{"formula": "HFeSe2", "sg": "Pnnm", "case": "+1% equibiaxial strain in (001)", "xc": "DFT-PBE", "mean atomic volume [Å³/atom]": 14.5}
{"formula": "BiI (bismuth monoiodide)", "sg": "Fm-3m", "measured": "BiI (C2/m): formation enthalpy -13.33 kcal/mol (298 K)", "xc": "SCAN", "remark": "doubtful: it includes the strain energy of another functional's geometry", "enthalpy of formation [eV/atom]": 0.23}
{"formula": "Ta8C3N5", "sg": "Pmmm", "case": "Pmmm-type order, 58% pairs of dissimilar atoms", "xc": "DFT (LDA)", "mean density of states in a window of roughly ±0.4 eV centred on EF [states/eV per atom]": 0.347}
{"formula": "ordered TiSi0.5Ge0.5", "sg": "Pmma", "case": "+2% equibiaxial strain in (010)", "xc": "DFT-r2SCAN", "longest center-to-vertex distance in the Ge coordination polyhedron [Å]": 2.629, "strain perpendicular to the (010) plane [%]": -2.517}